Simulation summary

We ran HSE on an N vacancy with added O near the interface of Al2O3 on Al0.25Ga0.75N(0001) (1.5 Å into the Al0.25Ga0.75N from interface 1, the Ga face, (0001), of Al0.25Ga0.75N against Al2O3) (remark: one site in one model) and found that its M_tot (spin) for charge state 0 is 1 μ_B, its nearest-neighbor distance of the O atom, to Al, charge state 0 is 1.828 Å, its net atomic charge on the O atom from IAO population analysis, charge state 0 is -0.77 e and its max. Hirshfeld spin per atom (Ga, q = 0) is 0.27 μ_B.